Calculated properties

1. θ-Al2O3 (C2/m), F on O's site next to Hf on Al's site, in its lowest form at each charge: DD-r2SCAN (remark: not checked against measurements) relaxation volume of the defect with charge 0 13.2 Å3, strain derivative of the formation energy in charge state 0 under tensile biaxial strain in the (001) plane -305 meV/%, ∂E_form/∂ε for [100] uniaxial loading with free lateral relaxation, tensile strain positive, charge 0 -109 meV/%
2. wurtzite aluminium nitride (P63mc), pair made of lithium replacing aluminum and sulfur replacing nitrogen (LiAl–SN), in its lowest form at each charge: r2SCAN meta-GGA (remark: not checked against measurements) relaxation volume of the defect with charge 0 12.9 Å3, strain derivative of the formation energy in charge state 0 under tensile biaxial strain in the (001) plane -309 meV/%, strain derivative of the defect formation energy for uniaxial stress along [100] (tensile strain positive), charge state 0, minimum over defect orientations -118 meV/%, highest slope of formation energy vs. tensile strain among defect orientations, uniaxial stress along [100], charge 0 -106 meV/%
3. 4H-carborundum, pair made of oxygen replacing carbon and sulfur replacing carbon (OC–SC), in its lowest form at each charge: r2SCAN meta-GGA (remark: not checked against measurements) defect relaxation volume in charge state +2 at EF = E_VBM 10.9 Å3, defect relaxation volume in charge state +2 at EF = E_CBM 11.7 Å3, slope of defect formation energy vs. (001) biaxial tensile strain, charge state +2, Fermi level at VBM -343 meV/%, rate of change of the formation energy with uniaxial-stress tensile strain along [100], q = +2, Fermi energy at the valence band edge, lowest value over orientations -268 meV/%, max ∂E_form/∂ε for [100] uniaxial stress, tension positive, maximum taken over orientations, charge state q = +2, εF = VBM -46 meV/%
4. monoclinic HfO2 (P21/c), Ca on Hf's site next to a vacancy of O, in its lowest form at each charge: HSE06 hybrid DFT (remark: not checked against measurements) relaxation volume of the defect with charge 0 5.3 Å3, strain derivative of the formation energy in charge state 0 under tensile biaxial strain in the (001) plane -95 meV/%, ∂E_form/∂ε for [100] uniaxial loading with free lateral relaxation, tensile strain positive, charge 0 -38 meV/%
5. HfZrO4 (Pc), La on Zr's site next to Ta on Hf's site, an ordered alloy, in its lowest form at each charge: DD-r2SCAN (remark: not checked against measurements) defect relaxation volume in charge state -1 at EF = E_VBM 12.4 Å3, defect relaxation volume in charge state -1 at EF = E_CBM 10.2 Å3
6. diamond cubic elemental silicon, pair made of a substitutional selenium impurity and fluorine at an interstitial site (Se_Si–F_i), in its lowest form at each charge: DD-r2SCAN defect relaxation volume in charge state +1 at EF = E_VBM 16.8 Å3, defect relaxation volume in charge state +1 at EF = E_CBM 14.1 Å3, slope of defect formation energy vs. (001) biaxial tensile strain, charge state +1, Fermi level at VBM -132 meV/%, rate of change of the formation energy with uniaxial-stress tensile strain along [110], q = +1, Fermi energy at the valence band edge, lowest value over orientations -124 meV/%, max ∂E_form/∂ε for [110] uniaxial stress, tension positive, maximum taken over orientations, charge state q = +1, εF = VBM 1 meV/%
7. m-zirconium(IV) oxide, pair made of silicon replacing zirconium and tantalum replacing zirconium (SiZr–TaZr), in its lowest form at each charge: DD-r2SCAN (remark: not checked against measurements) defect relaxation volume in charge state +1 at EF = E_VBM -5.4 Å3, defect relaxation volume in charge state +1 at EF = E_CBM -5.1 Å3, slope of defect formation energy vs. (001) biaxial tensile strain, charge state +1, Fermi level at VBM 173 meV/%, dE_f/dε (uniaxial stress ∥ [100], tensile ε > 0, q = +1, EF = E_VBM) 24 meV/%
8. carbon (Fd-3m), oxygen–vacancy pair (OC–VC), in its lowest form at each charge: r2SCAN meta-GGA defect relaxation volume in charge state +1 at EF = E_VBM 0.9 Å3, defect relaxation volume in charge state +1 at EF = E_CBM 1.8 Å3, (dE_f/dε_∥)_min over orientations, (001) biaxial strain, tension positive, q = +1, EF = E_VBM -95 meV/%, upper bound over defect orientations of the formation energy change per unit tensile biaxial strain in the (001) plane, charge +1, Fermi level at VBM -23 meV/%, rate of change of the formation energy with uniaxial-stress tensile strain along [110], q = +1, Fermi energy at the valence band edge, lowest value over orientations -57 meV/%, max ∂E_form/∂ε for [110] uniaxial stress, tension positive, maximum taken over orientations, charge state q = +1, εF = VBM 34 meV/%